LAK on r2SCAN geometries run on amorphous phase of In-Ga-Zn-O with 1:4:1 cation stoichiometry, Ga atom (bonded to 5 O; 3.78 Å from the defect) at interstitial H (charge -1; as H on metal; nearest metals Ga at 1.7 Å, Zn at 1.9 Å, Zn at 2.6 Å, Ga at 3.1 Å and Ga at 3.3 Å) (remark: such values missed their lab check; a learned potential made the glass; usually not the lowest form at this charge) finished: quadrupole coupling C_Q of ⁷¹Ga = 15.8 MHz
HSE06 on r2SCAN geometries run on a-GaZnO (Ga:Zn = 2:1), Ga atom (with a share of the trapped electrons; neighbours O at 1.89, 1.89 and 1.94 Å; nearest metal Ga at 2.43 Å; 1.22 Å from the defect) at an O vacancy holding one H (charge -1; as H on metal; the missing O was bonded to 3 Ga; nearest metals Ga at 1.2 Å, Ga at 1.8 Å, Ga at 2.8 Å, Ga at 2.9 Å and Zn at 3.5 Å) (remark: such values missed their lab check; a learned potential made the glass; metals trap two of the electrons) finished: quadrupole coupling C_Q of ⁷¹Ga = 17.5 MHz, field-gradient asymmetry η = 0.72
HSE06 on r2SCAN geometries run on amorphous Ga2O3, Ga atom (bonded to 5 O; 3.52 Å from the defect) at interstitial H (charge -1; as H on metal; nearest metals Ga at 1.6 Å, Ga at 2.5 Å, Ga at 3.0 Å, Ga at 3.2 Å and Ga at 3.3 Å) (remark: such values missed their lab check; a learned potential made the glass; usually not the lowest form at this charge; includes a lasting rearrangement of the glass; the sign means little, as η is near 1) finished: quadrupole coupling C_Q of ⁷¹Ga = 24.8 MHz
LAK on r2SCAN geometries run on a-InGaO (In:Ga = 1:5), Ga atom (bonded to 4 O at 1.83 to 1.91 Å) (the higher in coupling of 2 such), pristine structure from quench run 5 (remark: such values missed their lab check; a learned potential made the glass) finished: quadrupole coupling C_Q of ⁷¹Ga = 16.9 MHz
r²SCAN run on amorphous phase of In-Ga-Zn-O with 1:3:2 cation stoichiometry, Ga atom (bonded to 4 O; 3.63 Å from the defect) at an O vacancy (charge 0; the missing O was bonded to 1 In and 2 Zn; nearest metals Zn at 1.8 Å, In at 1.8 Å, Zn at 1.8 Å, In at 3.4 Å and In at 3.4 Å) (remark: such values missed their lab check; a learned potential made the glass) finished: quadrupole coupling C_Q of ⁷¹Ga = 19.5 MHz, field-gradient asymmetry η = 0.67
HSE06 on r2SCAN geometries run on amorphous phase of In-Ga-Zn-O with 2:3:1 cation stoichiometry, Ga atom (bonded to 4 O; 2.71 Å from the defect) at interstitial H (charge -1; as a hydroxyl; nearest metals Ga at 2.3 Å, Ga at 2.3 Å, Ga at 2.7 Å, In at 2.8 Å and In at 2.9 Å) (remark: such values missed their lab check; a learned potential made the glass; metals trap two of the electrons, and in HSE06 such forms are almost never as stable as charge +1; the sign means little, as η is near 1) finished: quadrupole coupling C_Q of ⁷¹Ga = -12.8 MHz
LAK on r2SCAN geometries run on a-GaZnO (Ga:Zn = 5:1), Ga atom (bonded to 4 O; 3.42 Å from the defect) at interstitial H (charge +1; as a hydroxyl; nearest metals Ga at 2.5 Å, Ga at 2.5 Å, Ga at 2.8 Å, Zn at 3.1 Å and Zn at 3.3 Å) (remark: such values missed their lab check; a learned potential made the glass) finished: quadrupole coupling C_Q of ⁷¹Ga = 20.7 MHz